Q: What does HISS give for an In vacancy near the interface of HfO2 on In-terminated InAs(001) (0.2 Å into the InAs from interface 2, the lower cation-terminated (001) face of InAs against HfO2, at a site bonded to 2 As + 3 O) (remark: one site in one model; includes a wider rearrangement of the stack; the defect moves or rebonds away from this site; not converged with the cell's size; the same calculation in HSE06 missed its lab check)?
A: The disproportionation energy U_eff for 2 D^q → D^(q+1) + D^(q−1), q = -2 is 0.04 eV.

Q: What does PW6B95-D3(BJ)//ωB97X-D3(BJ) give for the product complex of the gas-phase abstraction Mo((CH3)3CN)2Cl2 + CH3 → Mo((CH3)3CN)2Cl + CH3Cl (doublet state) (remark: not checked against measurements)?
A: The H − H(separated reactants) at 298 K is 14.3 kJ mol⁻¹.